uncovered (110) face of tantalum, C atom (bonded to O and 2 C, and to 2 Ta of the surface) of intact adsorbed acetylacetone (enol), coverage 0.81 per nm² by r2SCAN+rVV10 => d_C-O 1.47 angstrom, shortest C–C bond length 1.48 angstrom, longest C–C bond 1.51 angstrom, length of the shortest bond from carbon to surface tantalum 2.30 angstrom, longest adsorbate–surface C–Ta bond 2.55 angstrom, perpendicular height above the outermost heavy atom of the adsorbate-free substrate 1.9 angstrom
bare TiN (100) substrate, C atom (in CO; bonded to O, and to Ti of the surface) of the adsorbed product of the step CoCp(CO)2 → Co(C5H5)(CO)* + CO*, coverage 0.86 per nm² by r2SCAN+rVV10 (remark: the product may have lower forms) => d_C-O 1.14 angstrom, C–Ti bond length to the surface 2.19 angstrom, perpendicular height above the outermost heavy atom of the adsorbate-free substrate 2.1 angstrom
uncovered (111) face of aluminum, C atom (bonded to O and 2 C) of intact adsorbed hexafluoroacetylacetone (enol), coverage 0.91 per nm² by r2SCAN+rVV10 => d_C-O 1.32 angstrom, shortest C–C bond length 1.34 angstrom, longest C–C bond 1.51 angstrom, perpendicular height above the outermost heavy atom of the adsorbate-free substrate 3.0 angstrom
alpha-Al2O3, Si_Al–C_O complex, charge +2, C1 symmetry by r2SCAN meta-GGA => length of the C–O bond at the defect center in a supercell of 80 lattice sites with single-k-point sampling 1.570 angstrom, ⟨d(Si–O)⟩ (defect Si, 3 neighbors, 80-site cell, 1 k-point) 1.781 angstrom, net spin magnetic moment 1 μ_B
(2×2) adatom and rest-atom reconstruction of bare Si(111), C atom (in CO; bonded to O, and to 2 Si of the surface) of reacted CO (inserted into a surface Si-Si bond), coverage 0.65 per nm² by r2SCAN+rVV10 (remark: the real surface's full reconstruction is left out; other products may be lower) => d_C-O 1.19 angstrom, length of the shortest bond from carbon to surface silicon 1.97 angstrom, longest adsorbate–surface C–Si bond 2.05 angstrom, perpendicular height above the outermost heavy atom of the adsorbate-free substrate 0.5 angstrom
TiSi2(001) (Strukturbericht C54, clean surface), C atom (bonded to O and S, and to Si and Ti of the surface) of intact adsorbed COS, coverage 0.64 per nm² by r2SCAN+rVV10 (remark: the thin slab distorts; the surface is metastable, as it has a lower form; partly dissociated, with a bond stretched by over 18%) => d_C-O 1.31 angstrom, d_C-S 1.88 angstrom, C–Si bond length to the surface 1.87 angstrom, C–Ti bond length to the surface 2.20 angstrom, perpendicular height above the outermost heavy atom of the adsorbate-free substrate 1.2 angstrom
uncovered (111) face of iridium, C atom (bonded to O and 3 C) of intact adsorbed tBuOH, coverage 0.98 per nm² by r2SCAN+rVV10 => d_C-O 1.48 angstrom, shortest C–C bond length 1.51 angstrom, longest C–C bond 1.52 angstrom, perpendicular height above the outermost heavy atom of the adsorbate-free substrate 3.4 angstrom
uncovered (111) face of rhodium, C atom (in C5H7CuO2; bonded to O and 2 C; one of 2 alike) of the adsorbed product of the step Cu(acac)2 → Cu(acac)* + acac*, coverage 1.01 per nm² by r2SCAN+rVV10 (remark: the product may have lower forms) => d_C-O 1.25 angstrom, shortest C–C bond length 1.46 angstrom, longest C–C bond 1.50 angstrom, perpendicular height above the outermost heavy atom of the adsorbate-free substrate 2.8 angstrom